- TiNbMoCu (space group Pmmm), (1+1) SL: DFT (PBEsol) formation energy per atom -0.07 eV atom⁻¹
- Pb5SnS6 (space group P4/mmm): r2SCAN+rVV10+SOC formation energy per atom -0.59 eV atom⁻¹